beta-CSi, substitutional rhodium impurity at the silicon site (Rh_Si), polytype 3C, defect charge -1, total spin 1, point group close to Cs
functional: HSE06
remark: the ground state is unsure
net spin on all the C atoms: 0.76 electrons
net spin on all the Rh atoms: 0.64 electrons
net spin on all the Si atoms: 0.60 electrons